First-principles data

- Mg6In2N [P4/mmm]: r2SCAN meta-GGA resistivity from phonons at 300 K (in the basal plane) 11.82 μΩ cm, resistivity from phonons at 300 K (along c) 16.20 μΩ cm, electron-phonon coupling constant λ 0.337, electrons' mean free path at 300 K 12.55 nm
- Hg2InAlI4 [P1]: DFT (PBEsol) formation energy -0.55 eV per atom
- 1T-NbSe₂, -0.75% uniaxial strain along [1-100]: rVV10 density of states within about 0.2 eV of the Fermi level 0.637 states/eV per atom, mean Fermi velocity 4.357 10⁵ m/s, energy relative to the unstrained cell 0.384 meV/atom, uniaxial stress, positive in tension -0.784 GPa
- Cu₂HgIn₂S₅ [Cm]: r2SCAN meta-GGA mean distance from S to its 4 nearest neighbours 2.438 Å
- Be₅Zr [P6/mmm]: HSE06 hybrid DFT calculated band gap 0.00 eV
- Heusler AlCo₂Ti: PBEsol+DMFT largest lasting moment of a d shell in the paramagnet 0.340 μB, largest instantaneous moment of a d shell 1.582 μB, mass enhancement of the quasiparticles 1.634
- AlY₂Zn [Amm2]: DFT (PBEsol) volume 23.2 Å³ per atom
- AgHfPdPt [Pmmm]: LDA (VWN) density of states within about 0.2 eV of the Fermi level 0.822 states/eV per atom, mean Fermi velocity 3.285 10⁵ m/s
- NbTaMo4 [Cmmm], +3% shear strain between [100] and [001]: r²SCAN+rVV10 density of states within about 0.2 eV of the Fermi level 0.410 states/eV per atom, energy relative to the unstrained cell 7.247 meV/atom, shear stress 4.658 GPa
- Cd2ZnSeTe2 [I-4m2], +1.2% shear strain between [001] and [100]: HSE06 hybrid DFT lowest optical phonon at the zone centre (negative if imaginary) 43.30 cm⁻¹
- ScInS2 [R-3m]: WC (remark: doubtful: the gap is so narrow that the bands may be inverted) hole mass (harmonic mean over directions) 0.250 m_e
- O₄SiTi [I4̄], +3% biaxial strain in the (001) plane, other dimensions held: GW (G0W0 from HSE06) calculated smallest direct gap 7.572 eV
- AlB2P3 [P3m1], -1.5% uniaxial strain along [0001]: DFT (PBEsol) lowest optical phonon at the zone centre (negative if imaginary) 104.4 cm⁻¹, mean lattice thermal conductivity at 300 K 73.58 W/(m K), lattice thermal conductivity across the c axis at 300 K 85.62 W/(m K), lattice thermal conductivity along the c axis at 300 K 49.50 W/(m K), mean lattice thermal conductivity at 300 K with a single isotope of each element 75.52 W/(m K)
- KLiTe [P6̄m2], on the lattice of KLiSe: TPSSh calculated smallest direct gap 3.258 eV
- HfO₅W [Amm2]: DFT (PBEsol) calculated band gap 0.00 eV
- AgAl3 [Cmcm]: rMS-RPBEl density of states within about 0.2 eV of the Fermi level 0.353 states/eV per atom
- YAlC [Cmcm]: AM05 density of states within about 0.2 eV of the Fermi level 0.137 states/eV per atom
- Br₂ClCu₂HgI [P1]: r2SCAN meta-GGA mean electron effective mass 0.25 electron masses
- BaMgOSr₂ [P4/mmm]: DFT (PBEsol) lattice constant a 5.129 Å, lattice constant c 5.760 Å, density 3.868 g/cm³, mean distance to the nearest neighbour 2.840 Å
- CoFeNi₃ [Cm]: r2SCAN meta-GGA lattice constant a 4.289 Å, lattice constant b 2.473 Å, lattice constant c 10.29 Å, density 8.943 g/cm³, mean distance to the nearest neighbour 2.468 Å, mean distance from Fe to its 12 nearest neighbours 2.488 Å
- AsIn₂Sb [P4̄m2]: PET-MAD-S 1.6+D3(BJ) (machine-learned potential) mean lattice thermal conductivity at 300 K 12.61 W/(m K), lattice thermal conductivity across the c axis at 300 K 12.83 W/(m K), lattice thermal conductivity along the c axis at 300 K 12.16 W/(m K), mean lattice thermal conductivity at 300 K with a single isotope of each element 12.65 W/(m K)
- CdSTe₂Zn₂ [I4̄m2]: DD-r²SCANH calculated band gap 2.03 eV
- TiW [Fd3̄m]: DFT-LDA formation energy -0.07 eV per atom
- Ge₃S₂Se₄ [P3̄m1]: rVV10 formation energy -0.13 eV per atom
- wurtzite-stannite Cu₂MgS₄Si, -3.6% biaxial strain in the (010) plane, other dimensions held: SCAN+rVV10 energy relative to the unstrained cell 34.26 meV/atom, mean in-plane stress, positive in tension -8.134 GPa
- TiMoS3Te [P3m1]: HSE06 hybrid DFT calculated band gap 0.00 eV
- CoGe₂Ir [Pmc2₁]: r2SCAN meta-GGA density 11.75 g/cm³, mean distance to the nearest neighbour 2.371 Å, lattice constant a 3.178 Å, lattice constant b 6.323 Å, lattice constant c 5.578 Å, mean distance from the Co site to its 6 nearest neighbours 2.389 Å
- Ga₂P₂Sr [P6₃/mmc], on the lattice of SrAl2P2: r2SCAN meta-GGA calculated smallest direct gap 0.880 eV
- TlHF2 [R-3m], +1% uniaxial strain along [0001], other dimensions held: HSE06+BSE binding energy of the lowest direct exciton 1.048 eV, energy of the lowest bright exciton 4.532 eV, refractive index at 589 nm with excitons 1.812
- Co₂IrTi [P4/mmm]: PET-OMat-S (machine-learned potential) shear modulus (Hill average) 119.7 GPa, Young's modulus (Hill average) 302.7 GPa, elastic constant C11 324.6 GPa, elastic constant C12 192.1 GPa, elastic constant C13 149.2 GPa, elastic constant C33 304.7 GPa
- Ag₂F₆GaHg [C2/m]: DFT (PBEsol) (remark: doubtful: two programs disagree under PBEsol) calculated band gap 0.00 eV
- FN₃O₂S [Cc]: HSE06+D3(BJ) lowest optical phonon at the zone centre (negative if imaginary) 45.42 cm⁻¹